DFT results

r²SCAN gives an In atom (with a share of the trapped electrons; neighbours O at 2.11 and 2.16 Å; nearest metal Ga at 3.18 Å; 2.97 Å from the defect) at interstitial H (charge -1; as a hydroxyl; nearest metals Ga at 2.3 Å, Zn at 2.4 Å, In at 3.0 Å, Ga at 3.1 Å and In at 3.1 Å) in In-Ga-Zn oxide (amorphous, 1:1:2 metal atomic ratio) (remark: a learned potential made the glass; it may ionize in a larger cell; metals trap two of the electrons, and in HSE06 such forms are almost never as stable as charge +1) a gain of s electrons in the atom's sphere (relative to the same atom without the defect) of 0.35. r²SCAN gives a Zn atom (with a share of the trapped electrons; neighbours O at 1.96 and 1.97 Å; nearest metal Zn at 2.42 Å; 1.66 Å from the defect) at an O vacancy with one H 4.2 Å away (charge -1; as H on metal; the missing O was bonded to 4 Zn; the metals nearest to the vacant site are Zn at 1.5 Å, Zn at 1.7 Å, In at 2.1 Å, Zn at 2.7 Å and Zn at 3.3 Å) in amorphous In-Ga-Zn oxide (In:Ga:Zn = 1:1:4) (remark: a learned potential made the glass; it may ionize in a larger cell; metals trap two of the electrons, and in HSE06 such forms are almost never as stable as charge +1) a gain of s electrons in the atom's sphere (relative to the same atom without the defect) of 0.16. r²SCAN gives an In atom (with a share of the trapped electrons; neighbours O at 2.09, 2.11 and 2.25 Å; nearest metal In at 2.89 Å; 1.64 Å from the defect) at an O vacancy (charge 0; the missing O was bonded to 3 In; nearest metals In at 1.6 Å, In at 1.9 Å, In at 2.3 Å, In at 3.3 Å and In at 3.5 Å) in amorphous In-Ga oxide (In:Ga = 2:1) (remark: a learned potential made the glass) a gain of s electrons in the atom's sphere (relative to the same atom without the defect) of 0.14. r²SCAN gives a Ga atom (with a share of the trapped electrons; neighbours O at 1.88, 1.90 and 1.92 Å; nearest metal In at 2.60 Å; 2.47 Å from the defect) at interstitial H (charge -1; as a hydroxyl; nearest metals Ga at 2.5 Å, Ga at 2.6 Å, In at 2.8 Å, In at 3.0 Å and In at 3.1 Å) in amorphous In-Ga mixed oxide with a molar In-to-Ga ratio of 1:2 (remark: a learned potential made the glass; metals trap two of the electrons, and in HSE06 such forms are almost never as stable as charge +1; includes a lasting rearrangement of the glass) a gain of s electrons in the atom's sphere (relative to the same atom without the defect) of 0.07. r²SCAN gives a Ga atom (with a share of the trapped electrons; neighbours O at 1.86, 1.89 and 1.91 Å; nearest metal Ga at 2.38 Å; 1.63 Å from the defect) at an O vacancy holding one H (charge -1; as H on metal; the missing O was bonded to 1 In and 2 Ga; nearest metals Ga at 1.4 Å, Ga at 1.6 Å, In at 2.4 Å, Ga at 2.8 Å and Ga at 3.4 Å) in amorphous In-Ga oxide (In:Ga = 1:5) (remark: a learned potential made the glass; metals trap two of the electrons, and in HSE06 such forms are almost never as stable as charge +1) a gain of s electrons in the atom's sphere (relative to the same atom without the defect) of 0.11. r²SCAN predicts that an In atom (with a share of the trapped electrons; neighbours O at 2.18, 2.19, 2.22, 2.31 and 2.49 Å; nearest metal Ga at 2.79 Å; 4.82 Å from the defect) at an O vacancy holding one H (charge -1; as H on metal; the missing O was bonded to 1 In and 2 Ga; nearest metals Ga at 1.7 Å, In at 2.0 Å, Ga at 3.0 Å, Ga at 3.5 Å and Ga at 3.5 Å) in amorphous In-Ga mixed oxide with a molar In-to-Ga ratio of 1:1 (remark: a learned potential made the glass; it may ionize in a larger cell; metals trap two of the electrons, and in HSE06 such forms are almost never as stable as charge +1; includes a lasting rearrangement of the glass) has a gain of s electrons in the atom's sphere (relative to the same atom without the defect) of 0.10. r²SCAN predicts that an In atom (with a share of the trapped electrons; neighbours O at 2.19, 2.25, 2.27 and 2.27 Å; nearest metal In at 2.98 Å; 2.76 Å from the defect) at interstitial H (charge -1; as a hydroxyl; nearest metals Ga at 2.5 Å, Ga at 2.6 Å, Ga at 2.6 Å, In at 2.8 Å and In at 2.8 Å) in In-Ga-Zn oxide (amorphous, 3:2:1 metal atomic ratio) (remark: a learned potential made the glass; it may ionize in a larger cell; metals trap two of the electrons, and in HSE06 such forms are almost never as stable as charge +1; includes a lasting rearrangement of the glass) has a gain of s electrons in the atom's sphere (relative to the same atom without the defect) of 0.16. r²SCAN gives a Ga atom (with a share of the trapped electrons; neighbours O at 1.90, 1.91, 1.97 and 2.34 Å; nearest metal Ga at 2.65 Å; 1.53 Å from the defect) at an O vacancy (charge 0; the missing O was bonded to 3 Ga; nearest metals Ga at 1.5 Å, Ga at 1.6 Å, Ga at 2.2 Å, Ga at 3.1 Å and Zn at 3.5 Å) in amorphous Ga-Zn mixed oxide with a molar Ga-to-Zn ratio of 5:1 (remark: a learned potential made the glass) a gain of s electrons in the atom's sphere (relative to the same atom without the defect) of 0.08.